DFT results

r2SCAN meta-GGA gives CsRuAs [No. 129] a magnetic moment of 0.00 μB/atom.

Boltzmann equation in PET-MAD, on a structure that the potential relaxed and DFT didn't gives CsZnSb$_{2}$ [No. 14] (temperature: 300) an average lattice thermal conductivity at room temperature from the Boltzmann transport equation with a machine-learned potential of 0.27 W m⁻¹ K⁻¹, a lattice thermal conductivity along the most conductive direction at room temperature from the Boltzmann transport equation with a machine-learned potential of 0.31 W m⁻¹ K⁻¹, a lattice contribution to the thermal conductivity at room temperature, minimized over direction (Boltzmann equation, ML interatomic potential) of 0.22 W m⁻¹ K⁻¹, a max-to-min anisotropy ratio of the phonon thermal conductivity at room temperature from BTE calculations with a machine-learned force field of 1.42, a directionally averaged lattice thermal conductivity κ$_{L}$ of the isotopically pure crystal at room temperature from the phonon BTE with an ML potential of 0.27 W m⁻¹ K⁻¹ and an average phonon broadening relative to mode frequency at room temperature from the BTE with a machine-learning force field of 4.8 %.

r2SCAN meta-GGA predicts that ZnAl2Se4 [Fd-3m] has a magnetic moment of 0.00 μB/atom.

r2SCAN meta-GGA gives CaNbO$_{2}$F$_{3}$ [No. 9] a formation energy of -3.55 eV per atom.

DFT (PBEsol) predicts that barium tantalum oxynitride [No. 26] has a magnetic moment of 0.00 μB/atom.

HSE06 hybrid DFT gives BaScO$_{2}$F [No. 123] a calculated direct gap E$_{g}$^dir of 5.25 eV.

HSE06 hybrid DFT predicts that CuScTe2 [P3m1] has a formation energy of -0.96 eV per atom.

r2SCAN+rVV10 predicts that K3BH4 [P3m1] has a formation energy of -0.31 eV per atom.

r2SCAN+rVV10 gives ThSiTe [No. 65] a D$_{calc}$ of 7.20 g/cm^3, a cohesive energy of the solid of 5.52 eV per atom and a DOS at the Fermi level of 0.112 per eV per atom. When ThSiTe (tetragonal) is measured, the density is 8.07 g/cm³ (powder, calculated from X-ray cell).

r2SCAN meta-GGA gives silver tetraiodomercurate(II) [No. 111] an electronic dielectric permittivity ε$_{el}$ (r2SCAN meta-GGA) of 5.20.

r2SCAN meta-GGA predicts that MoAl$_{4}$ [No. 229] has a cell volume per atom of 20.3 A^3/atom.

r2SCAN meta-GGA predicts that BaInSn$_{4}$ [No. 191] has a formation energy of -0.29 eV per atom.